Computed values

compound  symmetry  case  theory  result
ScRhCuAl  F-43m  -  r2SCAN  D(E) averaged from about 0.2 eV below to about 0.2 eV above E_F 0.521 states/eV per atom; average Fermi velocity 5.604 10⁵ m/s; direction-averaged Drude plasma frequency 5.526 eV; direction-averaged ρλ 9.542 10⁻¹⁶ Ω m²
Sc₂AsBi  P6₃/mmc  at 1.5 GPa  LDA  D(E) averaged from about 0.2 eV below to about 0.2 eV above E_F 0.439 states/eV per atom